compound & symmetry & case & functional & shortest Mo–Se separation, defect charge +3 [Å] & shortest Mo–Zn separation, defect charge +2 [Å] & shortest Mo–Zn separation, defect charge +1 [Å] & shortest Mo–Zn separation, defect charge 0 [Å] \\
\hline
MgZn7Se8 & F-43m & interstitial Mo, an ordered alloy & HSE & 2.69 & 2.63 & 2.61 & 2.58 \\